First-principles data

crystal; system; method; remark; quadrupole coupling C_Q of ¹⁷O [MHz]
amorphous-phase InGaZnO₄; "O atom (bonded to 1 In, 1 Ga and 2 Zn; 3.73 Å from the defect) at interstitial H (charge -1; as a hydroxyl; nearest metals Zn at 2.2 Å, Zn at 2.3 Å, Ga at 2.4 Å, In at 2.7 Å and In at 3.0 Å)"; HSE06 on r²SCAN geometries; "such values missed their lab check; a learned potential made the glass; it may ionize in a larger cell; metals trap two of the electrons, and in HSE06 such forms are almost never as stable as charge +1; includes a lasting rearrangement of the glass"; 2.88